| Crystal | System | Theory | Remark | Smallest bond length between O of the adsorbate and Ru of the surface [Å] | d(O–O) in the adsorbate [Å] | d_O–H of the adsorbed species [Å] |
|---|---|---|---|---|---|---|
| OOH adsorbed on Ru(0001) already carrying 2.9 PF3 adsorbates per square nanometre | A = 1.02 nm² | rev-vdW-DF2 | an adsorbed state may be short-lived | 2.11 | 1.56 | 0.98 |